First-principles data

| formula | symmetry | method | result |
|---|---|---|---|
| SmAg2Si2 | Fmmm | DFT-PBEsol | cell parameter a 5.935 angstrom; b-axis lattice constant 5.948 angstrom; c-axis lattice parameter 10.51 angstrom |
| Nb2Mo2S7Se | P3m1 | r2SCAN+D3(BJ) | cell parameter a 3.266 angstrom; c-axis lattice parameter 24.62 angstrom |